According to r2SCAN, Pb$_{3}$Yb$_{4}$O$_{12}$ (lead ytterbium oxide) in P-1, triclinic has a distance to the next valence band of its spin of 0.01 eV.